Simulation summary

| Crystal | Symmetry | Functional | m*_DOS,e (HSE06) [m0] |
|---|---|---|---|
| MgZr2O5 | Cmcm | HSE06 with spin-orbit coupling where it matters, at 300 K | 2.14 |
| orthorhombic O7Sb3Ta | C2221 | HSE06 with spin-orbit coupling where it matters, at 300 K | 0.88 |
| pseudobrookite O5Sc2Ti | - | HSE06 with spin-orbit coupling where it matters, at 300 K | 9.86 |
| Zn2TaN3 | Cmc21 | HSE06 with spin-orbit coupling where it matters, at 300 K | 0.88 |